Calculated properties

r2SCAN predicts that the neutral Co$_\text{Ti}$ defect in tetragonal TiCo$_{4}$Al$_{5}$ [P4/mmm] (calculated in a cell of 40 atoms) (remark: doubtful) has a density of electronic states g(E) within roughly 0.4 eV on either side of the Fermi level of 0.372 states/eV per atom, a spin polarization around the Fermi energy of 1.54 %, a net magnetic moment of the simulation cell (spin only) of 3.764 Bohr magnetons and a largest local magnetic moment (spin contribution) of 1.796 Bohr magnetons.

MS1 predicts that cubic Hf$_{6}$PtBi [Pm$\bar{3}$] has a density of electronic states g(E) within roughly 0.4 eV on either side of the Fermi level of 0.845 states/eV per atom.

r2SCAN predicts that orthorhombic Sc$_{5}$Sb$_{4}$Bi [Immm] has a density of electronic states g(E) within roughly 0.4 eV on either side of the Fermi level of 0.170 states/eV per atom.

PBEsol gives the neutral Au$_\text{Cu}$ defect in monoclinic Pd$_{2}$Au$_{3}$Cu [C2/m] (calculated in a cell of 36 atoms) a density of electronic states g(E) within roughly 0.4 eV on either side of the Fermi level of 0.459 states/eV per atom.

r2SCAN+rVV10 gives the neutral La$_\text{Al}$ defect in orthorhombic La$_{2}$Ru$_{2}$Al [Immm] (calculated in a cell of 35 atoms) a density of electronic states g(E) within roughly 0.4 eV on either side of the Fermi level of 0.611 states/eV per atom.

rMS-RPBEl gives the neutral Al$_\text{Pd}$ defect in hexagonal Ta$_{2}$PdAl$_{3}$ [P6$_{3}$/mmc] (calculated in a cell of 36 atoms) a density of electronic states g(E) within roughly 0.4 eV on either side of the Fermi level of 0.354 states/eV per atom.

r2SCAN+SOC gives trigonal ScPdP [P31m] (remark: doubtful: the average over energy may be far from the value at the Fermi level itself, and can even change the other way) a density of electronic states g(E) within roughly 0.4 eV on either side of the Fermi level of 0.206 states/eV per atom.

r2SCAN predicts that Hg substituting for Zn (next to 4 Ir and 6 Zn) in LaIr4Zn8 [C2/m] (1 in 16) has a density of electronic states g(E) within roughly 0.4 eV on either side of the Fermi level of 0.397 states/eV per atom.

optB88-vdW gives the Ge$_\text{C}$ defect in orthorhombic LuB$_{2}$C [Pbam] (1/8 substitution) a density of electronic states g(E) within roughly 0.4 eV on either side of the Fermi level of 0.189 states/eV per atom.

PBEsol gives the neutral Ga$_\text{Fe}$ defect in hexagonal Mg$_{2}$FeGa$_{3}$ [P6$_{3}$/mmc] (calculated in a cell of 36 atoms) a density of electronic states g(E) within roughly 0.4 eV on either side of the Fermi level of 0.482 states/eV per atom, a spin polarization around the Fermi energy of -28.29 %, a net magnetic moment of the simulation cell (spin only) of 5.351 Bohr magnetons and a largest local magnetic moment (spin contribution) of 1.191 Bohr magnetons.

PBEsol gives NbMoF6 [P4/mmm] (remark: doubtful) a density of electronic states g(E) within roughly 0.4 eV on either side of the Fermi level of 0.318 states/eV per atom and a spin polarization around the Fermi energy of -89.59 %.

HSE06 gives the neutral Si$_\text{Sn}$ defect (site 2 of 2) in trigonal SnSi$_{5}$ [P3m1] (calculated in a cell of 36 atoms) a density of electronic states g(E) within roughly 0.4 eV on either side of the Fermi level of 0.037 states/eV per atom.